1. Au₂S₅SeTh₂Tl₂ [Amm2]: PBE0 (remark: doubtful: it includes the strain energy of another functional's geometry) E_mix (ref. ThTlAuSe₃ and ThTlAuS₃, both Cmcm) 2.933 meV per atom
2. AuS₂SeThTl [Cmcm]: WC (remark: doubtful: it includes the strain energy of another functional's geometry) E_mix (ref. ThTlAuSe₃ and ThTlAuS₃, both Cmcm) 2.455 meV per atom